monoclinic HoBiBr₆ (space group C2, #5) was studied in r2SCAN+rVV10, where its in-plane conduction-band effective mass equals 2.5 m₀, its electron effective mass for density of states calculations equals 6.4 m₀, its effective density of states for electrons at T = 300 K equals 4.1e+20 cm^-3, its E_CB2 − E_CB1 equals 0.04 eV, its hole effective mass mh* equals 1.9 m₀ and its in-plane hole effective mass equals 1.8 m₀. Within r2SCAN+rVV10, GeAsP (space group P1) is found to have an in-plane conduction-band effective mass of 0.30 m₀, an electron effective mass for density of states calculations of 0.39 m₀, an effective density of states for electrons at T = 300 K of 6.2e+18 cm^-3, an E_CB2 − E_CB1 of 1.45 eV, a hole effective mass mh* of 0.51 m₀ and an in-plane hole effective mass of 0.82 m₀.